DFT results

formula & symmetry & system & theory & remark & result \\
\hline
Ta5Ge & Cmmm & on the lattice of Ta5Sn & hybrid DFT (HSE06) & - & lowest Γ-point phonon frequency excluding acoustic modes (imaginary reported as negative) 38.06 cm-1 \\
PdNi$_2$Ga & P4/mmm & - & hybrid DFT (HSE06) & doubtful: it relaxed to a cell whose proportions differ from the given one's by over 8%; without LO-TO splitting & maximum zone-center phonon frequency (no LO-TO splitting) 242 cm-1 \\
KNaOsO4 & I-4 & - & MACE-MPA-0 (machine-learned potential) & doubtful: it relaxed to a cell whose proportions differ from the given one's by over 8% & lowest Γ-point phonon frequency excluding acoustic modes (imaginary reported as negative) 103.3 cm-1 \\
TiMo$_4$Al$_3$ & I4/mmm & - & PET-OMat-S (machine-learned potential) & - & V/N 16 A^3/atom \\
AgCu$_2$AsSe$_4$ & I$\bar{4}$2m & in the AgCu$_2$AsS$_4$ lattice & MACE-MPA-0 (machine-learned potential) & - & lowest Γ-point phonon frequency excluding acoustic modes (imaginary reported as negative) -41.33 cm-1 \\
TiZrSnS$_6$ & Cm & - & MACE-MPA-0+D3(BJ) (machine-learned potential) & - & V/N 21 A^3/atom \\
CaTiF$_6$ & Fm$\bar{3}$m & - & r2SCAN+rVV10+SOC & - & calculated E$_g$^dir 5.384 eV \\
B2AsBi & P-4m2 & - & DFT (r2SCAN) & - & calculated E$_g$^dir 0.872 eV \\
Ti$_2$SiC & R3m & - & DFT (PBEsol) & - & density of states within about 0.2 eV of the Fermi energy 0.443 states/eV per atom; mean carrier speed at the Fermi energy 4.477 10⁵ m/s; shear modulus (VRH average) 128.9 GPa; Hill Young's modulus E$_H$ 310.2 GPa; C$_{11}$ 330.1 GPa; C$_{12}$ 78.44 GPa \\
RhClI$_2$ & C2/m & - & optB88-vdW & - & calculated band gap 0.8 eV \\
Sc$_3$C & P6$_3$/mcm & - & DFT (r2SCAN) & - & basal-plane ρ$_e$-ph at 300 K 99.26 micro-ohm cm; phonon resistivity ρ$_{ph}$ parallel to c at T = 300 K 35.45 micro-ohm cm; e-ph coupling constant 0.416; conduction-electron mean free path at 300 K 2.289 nm \\
MgLaAgIn & F$\bar{4}$3m & - & BEEF-vdW & - & density of states within about 0.2 eV of the Fermi energy 0.495 states/eV per atom; mean carrier speed at the Fermi energy 5.779 10⁵ m/s \\